At the PET-MAD-S 1.6 (machine-learned potential) level, PdNa₂H₆ [No. 225] shows an incompressibility of 22 GPa.